{"formula": "rhombohedral Sn3Si2", "sg": "R-3m, No. 166", "case": "neutral vacant Sn site (site 3 of 3), 30-site supercell, μ_Sn at the Sn-rich limit", "xc": "PBEsol", "E_f [eV]": 1.14}
{"formula": "monoclinic Zn2Cd4Se3Te3", "sg": "Cm, No. 8", "xc": "LDA", "E_f [eV atom⁻¹]": -0.46}
{"formula": "(10-10)-oriented Na3As-type trilithium phosphide surface", "case": "slab thickness = 3.6 Å", "xc": "PBE", "electron affinity (EA) [eV]": 2.14}
{"formula": "rhombohedral Ge3Si3C2", "sg": "R3m, No. 160", "case": "Ga dopant on a Si site (next to 3 C and 1 Si), 1 in every 12 substituted", "xc": "PBE", "unit-cell edge length a [Å]": 3.557, "unit cell dimension c [Å]": 36.20, "doped-site bond distance d_avg, averaged over the 4 nearest neighbours [Å]": 2.285, "per-atom volume change ΔV/V_0 [%]": 0.882}